Simulation summary

| formula | system | theory | remark | ionization energy [eV] |
|---|---|---|---|---|
| In2SeS | 2D sheet | DFT (LDA) | doubtful | 6.29 |